Calculated properties

Sn2PO4 (C2, #5)
functional: r2SCAN+rVV10
mass that the first step gives off as O2: 19.3 %

SnPO3Cl3 (P-1, #2)
functional: r2SCAN
mass that the first step gives off as O2: 2.6 %

Sr2FeAlO5 (Ima2)
functional: r2SCAN+U
mass that the first step gives off as O2: 2.1 %

AcPdO3 (Pnma, #62)
functional: r2SCAN
mass that the first step gives off as O2: 2.1 %

SnP2O7 (R-3, #148)
functional: r2SCAN
mass that the first step gives off as O2: 19.1 %

SrCaFe(PO4)2 (P-1, #2)
functional: r2SCAN+U
mass that the first step gives off as O2: 2.8 %

La2FeAlO6 (R-3, #148)
functional: r2SCAN+U
mass that the first step gives off as O2: 5.3 %

alpha-SnO (P4/nmm, #129)
functional: r2SCAN+rVV10
mass that the first step gives off as O2: 11.9 %

CsBaLaIrO6 (F-43m)
functional: r2SCAN
mass that the first step gives off as O2: 1.1 %

AcCoO3 (Pm-3m)
functional: r2SCAN
mass that the first step gives off as O2: 7.2 %